Formula & Space group & Method & Remark & Result \\
\hline
WV₂ & P3̄m1, trigonal & r2SCAN with spin–orbit coupling & - & V orbital moment for magnetization along the c axis -0.021 Bohr magnetons \\
Al₅PtPdBa & Imm2, orthorhombic & r²SCAN & - & Vzz(Pt) -2.70 ×10²¹ V/m²; asymmetry parameter of the electric field gradient at Pt 0.95 \\
Au(111) on LiAlO2(100) (γ-LiAlO2 structure) & - & r2SCAN+rVV10 & this method failed a lab check: a work of adhesion's change between two substrates & ideal work of separation (W_sep) 0.57 J m⁻²; work of adhesion (lesser of the work of separation and twice the metal surface energy) 0.57 J m⁻²; θc 123 degrees \\
Ir₂Co₃Nb₃ & Pmmm, orthorhombic & r²SCAN & - & Vzz(Ir) 6.25 ×10²¹ V/m²; asymmetry parameter of the electric field gradient at Ir 0.80; unsigned quadrupole coupling constant (QCC) of Ir 123 MHz; highest Ir NQR frequency 68.0 MHz \\